Calculations on Mg2Rh5GaB2 (P4/mbm, #127) with r²SCAN yield an elastic tensor component C11 of 320 GPa, an elastic tensor component C12 of 140 GPa, an elastic tensor component C13 of 119 GPa, an elastic tensor component C33 of 405 GPa, an elastic tensor component C44 of 91.5 GPa and an elastic tensor component C66 of 99.5 GPa.
With r²SCAN, we obtain for Cu4Au5Ga (P4/mmm, #123) an interband contribution to ε2 at 0.5 eV of 85, an interband contribution to ε2 at 0.75 eV of 30, an interband contribution to ε2 at 1 eV of 13, an interband contribution to ε2 at 1.25 eV of 8.7, an interband contribution to ε2 at 1.5 eV of 7.0 and an interband contribution to ε2 at 2 eV of 5.7.
With HSE, we obtain for Zn3MnCr8Se16 (R3m, #160) a calculated bandgap of 1.26 eV.
Calculations on ScHfFeCo (F-43m) with r²SCAN+SOC yield a magnetic anisotropy constant K of 3.72 MJ/m³ and a magnetocrystalline energy of 0.71 meV per magnetic atom.